When Zn₂In₃(100) (space group P4/mbm) (slab thickness = 3.6 Å) is calculated with HSE06, the theoretical E_gap is 0.0 eV. When CdHg₂S₂Se(010) (space group Cmc2₁) (slab thickness = 10.9 Å) is calculated with PBEsol+D3(BJ) (remark: doubtful: it includes the strain energy of another functional's geometry), the specific surface energy is 0.5 J/m2. When the (101) surface of Ru4NiAl5 (space group P4/mmm) (11.7 Å film) is calculated with LDA, the work function φ is 3.9 eV. When AgInGeO₄ (space group I4̄) is calculated with SevenNet-l3i5 (machine-learned potential) (remark: without LO-TO splitting), the top zone-centre optical mode is 727 cm-1. We ran HSE06 on neutral Ag on the Cu site in AgCu₄Zn₈ (space group C2/m) (cell size N_atoms = 26) and found that its average DOS within approximately ±0.4 eV of the Fermi level is 0.170 states/eV per atom. When the (11-20) surface of ZrNbCGe (space group P-3m1) (8.1 Å film) is calculated with PBEsol, the work function φ is 3.6 eV. We ran HSE06 on Pt replacing Pd (site 1 of 5) in Pd₇Ag₅ (space group Pmm2) (1-in-21 replacement) and found that its average DOS within approximately ±0.4 eV of the Fermi level is 0.496 states/eV per atom. We ran mBEEF on Fr₂RbSb(0001) (space group P6₃/mmc) (slab thickness = 12.0 Å) and found that its theoretical E_gap is 0.4 eV. When manganese aluminum (space group Pm3̄m) is calculated with BEEF-vdW, the average DOS within approximately ±0.4 eV of the Fermi level is 1.006 states/eV per atom, the degree of spin polarisation around EF is -32.78 % and the max. atomic spin moment ms is 2.545 μ_B. In the lab, MnAl (τ, P4/mmm) shows an ordered moment of 1.94 μB (for Mn). We ran HISS on LaScZnIn (space group P4₂/mmc) and found that its average DOS within approximately ±0.4 eV of the Fermi level is 0.637 states/eV per atom, its modulus of rigidity (Hill average) is 27.54 GPa, its E_Hill is 71.44 GPa, its second-order elastic constant C11 is 116.7 GPa, its second-order elastic constant C12 is 12.40 GPa and its second-order elastic constant C13 is 50.01 GPa. When orthorhombic lanthanum vanadium trioxide is calculated with EV93 (remark: not the ground state), the net spin moment is 0.4 μB per atom. When Pd₅Cu₄(110) (space group I4/mmm) (slab thickness = 22.7 Å) is calculated with r²SCAN, the average DOS within approximately ±0.2 eV of the Fermi level is 0.725 states/eV per atom. We ran r2SCAN+SOC on a neutral vacant Sn site in Au₅Sn₂Sb₂ (space group C2/m) (cell size N_atoms = 27) and found that its average DOS within approximately ±0.4 eV of the Fermi level is 0.373 states/eV per atom. When a neutral vacant N site in Sc₂InN (space group Cmcm) (32-atom supercell, referenced to the pure elements) is calculated with r²SCAN, the formation energy E_f is 4.6 eV. We ran MS-PBEl on ordered Hf₀.₅Ti₁.₅Ge (space group Fmm2) and found that its average DOS within approximately ±0.4 eV of the Fermi level is 0.923 states/eV per atom. When Sr₂Pd₄PSb₃ (space group P4̄m2) is calculated with r²SCAN, the average DOS within approximately ±0.4 eV of the Fermi level is 0.463 states/eV per atom. When Zn replacing Fe in CsCl-type iron monoaluminide (1-in-16 replacement) is calculated with PBEsol, the substitutional energy is 0.5 eV. We ran PET-MAD-S 1.6 (machine-learned potential) on W₂SiC (space group Pmm2) and found that its cell volume per atom is 13 Å³/atom. When neutral Hf on the Nb site in HfZr₂NbN₄ (space group I4̄m2) (cell size N_atoms = 32) is calculated with r²SCAN, the mean outward displacement of first-shell atoms from the defect site is -0.050 Å and the maximum host-atom displacement is 0.055 Å. When Y₄Au₃Zn(110) (space group P4/mmm) (slab thickness = 5.0 Å) is calculated with HSE12s (remark: doubtful: it includes the strain energy of another functional's geometry), the specific surface energy is 1.1 J/m2. When ThRh₂B₂C(100) (space group I4/mmm) (slab thickness = 7.7 Å) is calculated with r2SCAN+SOC (remark: doubtful: it includes the strain energy of another functional's geometry), the specific surface energy is 2.3 J/m2. When Pb₄SnS₃Se₂(010) (space group Imm2) (slab thickness = 11.9 Å) is calculated with r²SCAN, the ionization energy is 4.5 eV. When Cr substituting for Mo in ScMoNi6 (space group Pmm2) (1 in 4) is calculated with r²SCAN, the unit-cell parameter a is 4.119 Å, the unit-cell edge length b is 5.113 Å, the unit cell dimension c is 4.525 Å, the mean dopant-site bond length (CN = 12) is 2.549 Å and the relative variation of the volume per atom is -0.410 %. When the (110) surface of VRu2Ga (space group Fm-3m) (8.4 Å film) is calculated with r2SCAN+SOC, the work function φ is 4.7 eV. We ran mBJ on InAl₃As₂Sb₂ (space group Cmm2) and found that its theoretical largest Eg near the Fermi energy is 1.138 eV and its theoretical ε(lowest unoccupied) − ε(highest occupied) is 1.138 eV. We ran PBEsol on AgAuPdSn(112̄0) (space group P3m1) (slab thickness = 6.2 Å) and found that its average DOS within approximately ±0.2 eV of the Fermi level is 0.423 states/eV per atom. We ran LDA (VWN) on Mg₃HgTe₂Se₂ (space group Cmm2) (remark: doubtful: it includes the strain energy of another functional's geometry) and found that its mixing energy relative to Mg₃HgTe₄ and Mg₃HgSe₄ in the P4̄3m structure is 14.03 meV per atom. When Sr₃Ga₄(010) (space group Immm) (slab thickness = 11.8 Å) is calculated with PBEsol, the average DOS within approximately ±0.2 eV of the Fermi level is 0.762 states/eV per atom. When RhPt₈ (space group I4/mmm) is calculated with BEEF-vdW, the average DOS within approximately ±0.4 eV of the Fermi level is 1.688 states/eV per atom. When Ta replacing Ti (site 2 of 3) in lithium hexatitanate (space group C2/m) (1-in-12 replacement) is calculated with HSE06, the substitutional energy is 1.3 eV. We ran LDA on Na replacing In in Bi2Te3-type diindium tritelluride (1-in-14 replacement) (remark: doubtful: the cells may differ in a second way, such as a distortion that only some of them made, so their differences needn't come from the stated change) and found that its average DOS within approximately ±0.4 eV of the Fermi level is 0.415 states/eV per atom. We ran PET-OMAD-S (machine-learned potential) on In₄GaTe₄Se (space group Imm2) and found that its lowest zone-center optical phonon frequency (negative if imaginary) is 20.00 cm-1.